Simulation summary

We ran r2SCAN+rVV10 on TaNbW2SSe7 in No. 6 and found that its density of states within about 0.4 eV of the Fermi level is 0.330 states/eV per atom.

We ran DFT (r2SCAN) on Se substituting for P in BaPtP in P213 (1 in 16) and found that its density of states within about 0.4 eV of the Fermi level is 0.382 states/eV per atom.

We ran PBE+U on Na3CoF6 in No. 225 (remark: doubtful) and found that its density of states within about 0.4 eV of the Fermi level is 0.380 states/eV per atom and its spin polarisation near the Fermi level is -100 %.

When Ge_{Sb} in half-Heusler MgAgSb (1 of 8 replaced) is calculated with r2SCAN+SOC, the density of states within about 0.4 eV of the Fermi level is 0.134 states/eV per atom.

When neutral V_{Ta} in ordered Ta0.2Nb0.8N in No. 187 (40-atom supercell) is calculated with rev-vdW-DF2, the density of states within about 0.4 eV of the Fermi level is 0.226 states/eV per atom.

We ran DFT (PBEsol) on TiNiSi2 in No. 47 (in-plane biaxial strain of +1.5%, (010)-oriented, i.e. {110} in the tetragonal setting) and found that its density of states within about 0.4 eV of the Fermi level is 0.521 states/eV per atom.

We ran DFT (PBEsol) on Ti2SiGe in P2/m (under +1.5% of biaxial strain in the (001) plane (on the ordered crystal's own axes)) and found that its density of states within about 0.4 eV of the Fermi level is 0.638 states/eV per atom.

We ran DFT (PBE) on MoPt2Si3 in No. 26 and found that its density of states within about 0.4 eV of the Fermi level is 0.220 states/eV per atom.

When Ge_{Si} in NbSi2 in No. 151 (1 of 18 replaced) is calculated with DFT (r2SCAN), the density of states within about 0.4 eV of the Fermi level is 0.302 states/eV per atom.

When HfTaC2 in No. 166 is calculated with DFT (PBE), the density of states within about 0.4 eV of the Fermi level is 0.273 states/eV per atom.

When Y_{Th} in ThBiSe in No. 129 (1 of 8 replaced) is calculated with r2SCAN+SOC (remark: doubtful), the density of states within about 0.4 eV of the Fermi level is 0.497 states/eV per atom.

We ran DFT (PBEsol) on PtFeCo5Ni in No. 71 and found that its density of states within about 0.4 eV of the Fermi level is 1.098 states/eV per atom, its spin polarisation near the Fermi level is -55.88 %, its largest spin moment on one atom is 2.753 μB and its energy of mixing from PtFeNi6 and PtFeCo6 in the Fm-3m structure is -1.681 meV/atom.

When Co_{Fe} (site 1 of 3) in YFe3 in No. 166 (11.1% Co-doped) is calculated with DFT (PBEsol), the density of states within about 0.4 eV of the Fermi level is 1.043 states/eV per atom, the spin polarisation near the Fermi level is -16.11 %, the net spin moment of the cell is 14.86 μB and the largest spin moment on one atom is 2.122 μB.

We ran DFT (r2SCAN) on LaPb3 in P4/mmm (under +1% of biaxial strain in the (001) plane) and found that its density of states within about 0.4 eV of the Fermi level is 0.569 states/eV per atom.

When Ti8C5 in No. 166 is calculated with DFT (r2SCAN), the density of states within about 0.4 eV of the Fermi level is 0.475 states/eV per atom.

When ordered Sn0.4Si0.1Ge0.5 in No. 160 is calculated with DFT (r2SCAN), the density of states within about 0.4 eV of the Fermi level is 0.101 states/eV per atom.

We ran DFT (PBE) on neutral Ta_{i} in TaW2MoSe8 in No. 25 (24-atom supercell) (remark: doubtful) and found that its density of states within about 0.4 eV of the Fermi level is 0.419 states/eV per atom.

We ran DFT (PBE) on a neutral N interstitial in ZrTiN2 in P3m1 (36-atom cell) and found that its density of states within about 0.4 eV of the Fermi level is 0.309 states/eV per atom.

We ran GFN1-xTB (tight binding) on In_{Pt} (next to 2 S and 4 Se) in ordered PtS0.5Se1.5 in No. 6 (25% In-doped) (remark: doubtful: it relaxed to a cell whose proportions differ from the given one's by over 8%) and found that its density of states within about 0.4 eV of the Fermi level is 0.241 states/eV per atom.

We ran vdW-DF-C09 on Cu_{Pt} (next to 2 Li and 10 Pt) in LiPt7 in No. 225 (1 of 28 replaced) and found that its density of states within about 0.4 eV of the Fermi level is 0.947 states/eV per atom.

We ran DFT (PBEsol) on Sn substituting for As (site 2 of 2) in B5N3As2 in R3m (25% Sn) and found that its density of states within about 0.4 eV of the Fermi level is 0.118 states/eV per atom.

When AuAg3 in No. 194 is calculated with DFT (PBEsol) (remark: doubtful), the density of states within about 0.4 eV of the Fermi level is 0.234 states/eV per atom.

We ran AM05 on Si substituting for P in Ga3NPAs in P3m1 (1 in 4) and found that its density of states within about 0.4 eV of the Fermi level is 0.146 states/eV per atom.

When neutral V_{N} in In2AlNAs2 in No. 44 (30-atom supercell) is calculated with DFT (PBEsol), the density of states within about 0.4 eV of the Fermi level is 0.187 states/eV per atom.